Calculated properties

Crystal & Method & Remark & Minimum thermal conductivity κ$_{min}$ at room temperature from the Cahill model [W/(m·K)] & Cahill minimum lattice thermal conductivity κ$_{min}$ at high temperature [W/(m·K)] & Longitudinal acoustic (LA) sound velocity v$_{LA}$ [km s⁻¹] & Shear sound velocity [km s⁻¹] \\
\hline
amorphous Si15Ge5Te45S35 & r2SCAN+rVV10 & a learned potential made the glass; the alloy has partly unmixed; its conductivities tend to be high & 0.25 & 0.25 & 2.22 & 1.20 \\